Simulation summary

## amorphous oxide of In and Zn in the atomic ratio 1:3, Zn atom (bonded to 5 O at 2.00 to 2.15 Å), pristine structure from quench run 4
HSE06 on r²SCAN geometries results
remark: such values missed their lab check; a learned potential made the glass
⁶⁷Zn NQCC (C_Q): 13.3 MHz

## a-InGaZnO4, Zn atom (bonded to 5 O; 3.97 Å from the defect) at interstitial H (charge -1; as H on metal; nearest metals Ga at 1.6 Å, Ga at 2.6 Å, In at 2.7 Å, Zn at 2.9 Å and Ga at 3.0 Å)
LAK on r²SCAN geometries results
remark: such values missed their lab check; a learned potential made the glass; usually not the lowest form at this charge
⁶⁷Zn NQCC (C_Q): -25.4 MHz

## amorphous In-Ga-Zn-O (In:Ga:Zn = 2:1:1), Zn atom (bonded to 4 O; 3.75 Å from the defect) at interstitial H (charge +1; as a hydroxyl; nearest metals In at 2.6 Å, In at 2.8 Å, Ga at 2.8 Å, In at 2.9 Å and Ga at 3.1 Å)
HSE06 on r²SCAN geometries results
remark: such values missed their lab check; a learned potential made the glass
⁶⁷Zn NQCC (C_Q): 9.5 MHz

## amorphous In-Ga-Zn-O (In:Ga:Zn = 2:1:2), Zn atom (bonded to 4 O; 3.97 Å from the defect) at an O vacancy (charge 0; the missing O was bonded to 1 In, 1 Ga and 1 Zn; nearest metals Ga at 1.6 Å, Zn at 1.6 Å, In at 2.0 Å, In at 3.5 Å and Ga at 3.6 Å)
HSE06 on r²SCAN geometries results
remark: such values missed their lab check; a learned potential made the glass
⁶⁷Zn NQCC (C_Q): 15.6 MHz

## amorphous In-Ga-Zn-O (In:Ga:Zn = 1:3:6), Zn atom (bonded to 4 O; 3.45 Å from the defect) at an O vacancy (charge +2; the missing O was bonded to 1 In, 1 Ga and 1 Zn; nearest metals Ga at 2.3 Å, Zn at 2.4 Å, In at 2.5 Å, Ga at 2.7 Å and Zn at 3.2 Å)
r2SCAN meta-GGA results
remark: such values missed their lab check; a learned potential made the glass
⁶⁷Zn NQCC (C_Q): 21.2 MHz
quadrupole asymmetry parameter η: 0.70

## amorphous In-Ga-Zn-O (In:Ga:Zn = 4:2:3), Zn atom (bonded to 5 O; to 4 O without the defect; 3.64 Å from the defect) at interstitial H (charge -1; as H on metal; nearest metals In at 1.7 Å, In at 2.1 Å, Zn at 2.9 Å, Ga at 3.0 Å and In at 3.1 Å)
HSE06 on r²SCAN geometries results
remark: such values missed their lab check; a learned potential made the glass; usually not the lowest form at this charge
⁶⁷Zn NQCC (C_Q): 20.2 MHz

## amorphous oxide of In and Zn in the atomic ratio 1:1, Zn atom (neighbours O at 1.95, 1.96, 2.05 and 2.18 Å; H at 1.83 Å; nearest metal Zn at 2.76 Å; 1.83 Å from the defect) at an O vacancy holding one H (charge -1; as H on metal; the missing O was bonded to 3 In and 1 Zn; nearest metals In at 1.7 Å, In at 2.3 Å, In at 2.5 Å, In at 2.5 Å and Zn at 3.5 Å)
r2SCAN meta-GGA results
remark: such values missed their lab check; a learned potential made the glass; it may ionize in a larger cell; metals trap two of the electrons, and in HSE06 such forms are almost never as stable as charge +1
⁶⁷Zn NQCC (C_Q): -11.1 MHz
quadrupole asymmetry parameter η: 0.81

## amorphous In-Ga-Zn-O (In:Ga:Zn = 1:1:2), Zn atom (bonded to 4 O; 2.46 Å from the defect) at an O vacancy holding one H (charge +1; as H on metal; the missing O was bonded to 2 In and 2 Zn; nearest metals In at 1.9 Å, Zn at 2.5 Å, In at 2.6 Å, Zn at 3.0 Å and Zn at 3.4 Å)
LAK on r²SCAN geometries results
remark: such values missed their lab check; a learned potential made the glass
⁶⁷Zn NQCC (C_Q): 28.0 MHz

## amorphous oxide of In and Zn in the atomic ratio 1:5, Zn atom (bonded to 4 O; 2.34 Å from the defect) at interstitial H (charge +1; as a hydroxyl; nearest metals Zn at 2.3 Å, Zn at 2.4 Å, Zn at 2.4 Å, Zn at 2.5 Å and Zn at 2.9 Å)
r2SCAN meta-GGA results
remark: such values missed their lab check; a learned potential made the glass; includes a lasting rearrangement of the glass
⁶⁷Zn NQCC (C_Q): 21.2 MHz
quadrupole asymmetry parameter η: 0.46

## amorphous In-Ga-Zn oxide (In:Ga:Zn = 1:2:1), Zn atom (bonded to 4 O at 1.89 to 2.09 Å), defect-free, quenched sample 3
LAK on r²SCAN geometries results
remark: such values missed their lab check; a learned potential made the glass
⁶⁷Zn NQCC (C_Q): -19.5 MHz

## amorphous In-Ga-Zn-O (In:Ga:Zn = 1:1:4), Zn atom (bonded to 3 O; to 4 O without the defect; 2.32 Å from the defect) at an O vacancy holding two H (charge +2; as one H on metal and a hydroxyl; the missing O was bonded to 4 Zn; nearest metals Zn at 2.0 Å, Zn at 2.3 Å, Zn at 2.3 Å, Zn at 2.3 Å and Zn at 3.5 Å)
HSE06 on r²SCAN geometries results
remark: such values missed their lab check; a learned potential made the glass
⁶⁷Zn NQCC (C_Q): 56.3 MHz